In adatom on free-standing 1H-MoS2 monolayer with a MoS_3 vacancy cut from the upper face, one Mo removed with three of its S neighbours, at the site where it settles coming from above, 77 atoms per repeat unit of the sheet; HSE06+rVV10 on r2SCAN+rVV10 geometries; ε_HOMO relative to E_vac on the atom's side: -5.69 eV; LUMO level, with the atom-side vacuum level as zero: -4.71 eV
1H-MoSe2 monolayer, free-standing, with one top-side Se point vacancy and one Cu atom, at the site where it settles coming from above, 80 atoms per repeat unit of the sheet; HSE06+rVV10 on r2SCAN+rVV10 geometries; ε_HOMO relative to E_vac on the atom's side: -5.24 eV; LUMO level, with the atom-side vacuum level as zero: -4.38 eV